Calculated properties

| crystal | space group | case | functional | atomic volume [Å³ per atom] |
|---|---|---|---|---|
| GaAl6Sb4As3 | R3m | (0001)-plane biaxial strain: +1.5% | DFT-HSE06 | 27 |